First-principles data

With r2SCAN+rVV10, we obtain for a free-standing (110) slab of polar orthorhombic (Pca21) ZrO2 with 8 cation layers (polar axis: c, surface substitution: one O by 2 Cl, substitutions per face: 1, cell area: 37 Å²) (remark: not checked against measurements) a polar displacement at the film center normalized to the bulk value (along the bulk polar direction) of 88 %, a magnitude of the in-plane relative cation–anion displacement in the middle of the slab of 0.253 Å and a size of the out-of-plane polar shift between the cation and anion sublattices in the middle of the film of 0.000 Å.